First-principles data

r2SCAN gives substitutional Al on Ge or Si sites at the Si0.5Ge0.5/Ge(001) interface (1.55×10¹⁴ per cm²) (remark: the alloy is an ordered stand-in) a relative energy (Si site in bulk-like Si0.5Ge0.5 vs. main interface site) of 0.24 eV and a relative energy (Ge site in bulk-like Si0.5Ge0.5 vs. main interface site) of 0.24 eV. r2SCAN gives Mo on O-terminated diamond(110) an interface energy E_int of -0.90 J m⁻².